First-principles data

Au6InSn3 [Cmc21, No. 36]; PBEsol (remark: without LO-TO splitting); highest Γ-point phonon frequency: 155 1/cm
Pb4SnS3Se2 [Imm2, No. 44]; PBEsol (remark: without LO-TO splitting); highest Γ-point phonon frequency: 220 1/cm
HfZrNb2Si2 [I4mm]; PBEsol (remark: without LO-TO splitting); highest Γ-point phonon frequency: 363 1/cm
KAuBr3 [C2/m, No. 12]; PBEsol (remark: without LO-TO splitting); highest Γ-point phonon frequency: 239 1/cm
Sc6Al2O [Fm-3m, No. 225]; SevenNet-0 (machine-learned potential) (remark: without LO-TO splitting); highest Γ-point phonon frequency: 359 1/cm
Co2Al [Cmmm]; PET-OMat-S (machine-learned potential) (remark: without LO-TO splitting); highest Γ-point phonon frequency: 373 1/cm
TiBiSe2 [P-6m2, No. 187]; SevenNet-l3i5 (machine-learned potential) (remark: without LO-TO splitting); highest Γ-point phonon frequency: 309 1/cm
BaCuSn [P4/nmm, No. 129]; PET-OMAD-S (machine-learned potential) (remark: without LO-TO splitting); highest Γ-point phonon frequency: 152 1/cm
La2YNi [Pnma, No. 62]; PBEsol (remark: without LO-TO splitting); highest Γ-point phonon frequency: 152 1/cm
ordered In0.75Ga0.25P0.25Sb0.75 [Cm, No. 8]; PBEsol (remark: without LO-TO splitting); highest Γ-point phonon frequency: 325 1/cm
NaHgPS4 [I-4, No. 82]; r2SCAN (remark: without LO-TO splitting); highest Γ-point phonon frequency: 537 1/cm
PtSn2Nb2S10 [Cm, No. 8]; PET-MAD-S 1.6+D3(BJ) (machine-learned potential) (remark: without LO-TO splitting); highest Γ-point phonon frequency: 379 1/cm
V3Mo2Rh [P4/mmm, No. 123]; PBEsol (remark: without LO-TO splitting); highest Γ-point phonon frequency: 301 1/cm
ordered Hf0.5Zr1.5Pd [P4mm, No. 99]; PET-MAD-S 1.6 (machine-learned potential) (remark: without LO-TO splitting); highest Γ-point phonon frequency: 202 1/cm
Fe5PtPdNi3 [P4mm, No. 99]; PBEsol (remark: without LO-TO splitting); highest Γ-point phonon frequency: 291 1/cm
Ta2NbMo5 [I4/mmm, No. 139]; PBEsol (remark: without LO-TO splitting); highest Γ-point phonon frequency: 265 1/cm